First-principles data

We ran PBE+D3(BJ) on Au2ClI [#38] and found that its a is 3.695 Å, its lattice parameter b is 6.903 Å, its c is 8.376 Å, its density is 8.648 g/cm3 and its mean nearest-neighbour (NN) spacing is 2.559 Å.

We ran HSE06@PBE on a sheet of WS2 and found that its valence band maximum below the vacuum level is 5.88 eV.

When FeScBi2O6 [#146] is calculated with PBEsol (remark: without LO-TO splitting), the highest Γ-point phonon frequency is 633 cm⁻¹.

We ran PET-OMat-S+D3(BJ) (machine-learned potential) on Se3As2S11 [#2] (+1.6% axial strain in the [001] direction) and found that its strain energy Es is 0.478 meV atom⁻¹ and its uniaxial stress σ (positive in tension) is 0.406 GPa.

When Cr2HfN3 [#139] is calculated with WC, the magnetization M is 0.89 μB per atom.

We ran r2SCAN on Nb5ZrCN5 [#156] (pressure: 8 GPa) and found that its V/N is 10.8 A^3/atom.

We ran HSE06@PBE on RbPbCl3 [Pm-3m] (at 2 GPa) and found that its calculated band-gap energy is 1.77 eV.

When Mo3NbS3Se2Te3 [#6] (+2.25% axial strain in the [100] direction) is calculated with optB88-vdW (remark: doubtful), the D(E) averaged from about 0.4 eV below to about 0.4 eV above EF is 0.281 states/eV per atom.

When CuPt-ordered Ga2PAs (+1.5% axial strain in the [11-20] direction) is calculated with PBE, the lowest q = 0 optical phonon frequency ν_opt (minus sign if imaginary) is 68.70 cm⁻¹.

When Al4LuCaGe4 [#10] is calculated with PBE, the heat of formation is -0.38 eV/atom.

When NaBr2Cl [P4/mmm] is calculated with PET-MAD-S 1.6 (machine-learned potential) (remark: without LO-TO splitting), the highest Γ-point phonon frequency is 287 cm⁻¹.

When SnGeSi2O8 [P3m1] is calculated with MACE-MPA-0+D3(BJ) (machine-learned potential), the heat of formation is -2.14 eV/atom.